First-principles data

formula & symmetry & functional & mean distance between the oxygen site and the 2 closest atoms [Å] \\
\hline
ordered Sn$_{0.25}$Si$_{0.75}$O$_2$ & C2, #5 & DFT-HSE06 & 1.692 \\